Simulation summary

* Ba4ZrSnO8 (Cmmm): hybrid DFT (HSE06) calculated energy band gap 5.0 eV
* Sc2Te (P-3m1): hybrid DFT (HSE06) calculated energy band gap 0.0 eV
* MgHfO3 (R3c): DD-RSH-CAM calculated energy band gap 8.4 eV
* TlIO3 (R3m): DD-RSH-CAM calculated energy band gap 5.1 eV
* HgMg3O4 (P-4m2): hybrid DFT (HSE06) calculated energy band gap 2.1 eV
* PtGeS2Se (C2/m): hybrid DFT (HSE06) calculated energy band gap 1.8 eV
* BaPt2Zn2 (I4/mmm), +3.38% shear strain between [100] and [001]: WC calculated energy band gap 0.0 eV
* Ba2ZnO3 (Immm), on the lattice of Sr2ZnO3: M06-HF calculated energy band gap 7.9 eV
* In2Ga3Sb5 (R3m): r2SCANh calculated energy band gap 0.3 eV; vs expt.: Ga0.6In0.4Sb (alloy, F-43m): band gap = 0.4 eV (polycrystal, 300 K, electrical and optical)
* YCuO2 (C2/m): hybrid DFT (HSE06) calculated energy band gap 3.9 eV; vs expt.: YCuO2 (phase not stated): optical gap = 3.5 eV
* CdIn2S4 (I-42m), +3% shear strain between [001] and [100]: hybrid DFT (HSE06) calculated energy band gap 2.3 eV; vs expt.: unstrained CdIn2S4 (spinel, Fd-3m): band gap = 2.2 eV (298 K, indirect)
* CoFI (P2_1/m): hybrid DFT (HSE06) calculated energy band gap 2.3 eV
* NaSrInF6 (P312), at 5 GPa: hybrid DFT (HSE06) calculated energy band gap 8.0 eV
* InAlMo2O8 (P-3m1), +0.5% biaxial strain in the (0001) plane: DD-r2SCANH calculated energy band gap 5.2 eV
* La2PtPdP2 (P-6m2), +2% biaxial strain in the (0001) plane, other dimensions held: hybrid DFT (HSE06) calculated energy band gap 0.0 eV
* Sn2SiGeSe6 (P21): rVV10 calculated energy band gap 0.7 eV
* Sc2GaAl2N5 (R3m): GW (G0W0 from r2SCAN) calculated energy band gap 1.9 eV
* MgSe (I-4m2): optB88-vdW calculated energy band gap 2.6 eV; vs expt.: MgSe (zinc blende, F-43m): band gap = 4.05 eV (300 K)
* AgTaO3 (R-3c): hybrid DFT (HSE06) calculated energy band gap 2.9 eV
* C2HgN2 (I-42d): rVV10 calculated energy band gap 4.2 eV
* Ag2PbSe2O8 (R-3m): hybrid DFT (HSE06) calculated energy band gap 3.6 eV
* Sr2Au2AsPO8 (Amm2): r2SCAN+D3(BJ) calculated energy band gap 1.8 eV
* CaRe2O8 (P-3m1), on the lattice of CaMn2O8: rVV10 calculated energy band gap 3.8 eV
* KTaAs2 (I-42d), +1.6% biaxial strain in the (001) plane: r2SCAN+SOC calculated energy band gap 0.8 eV